At the r²SCAN level, Pb-doped m-Hf0.5Zr0.5O2 (P21/c), 9.38 cat% Pb, with 4.69% compensating O vacancies (stress-free, Zr15Hf14Pb3O61 SQS supercell, one configuration) (remark: not checked against measurements) shows an energy above the polar orthorhombic phase (Pca2_1) of -13.6 meV per formula unit.
At the RPBE//rev-vdW-DF2 level, the reaction AlH2(Me-amd)* → AlH2* + Me-amd* on Al/Co-terminated CoAl(110) (Me-amd: N,N'-dimethylacetamidinate) (remark: this method puts whole depositions too far uphill) shows a reaction energy with each species adsorbed separately of 1.37 eV.